Calculated properties

With r²SCAN, we obtain for ZrNF (P21/c) an energy offset between the first and second valence bands of 0.00 eV.
With r2SCAN+rVV10, we obtain for C12H14N2O10U (P-1, No. 2) an energy offset between the first and second valence bands of 0.00 eV.
With r²SCAN, we obtain for Cs3Ta(O2)4 (I-42m) an energy offset between the first and second valence bands of 0.02 eV.
With r2SCAN+rVV10, we obtain for Cs8Bi2Te (Immm, No. 71) an energy offset between the first and second valence bands of 0.01 eV.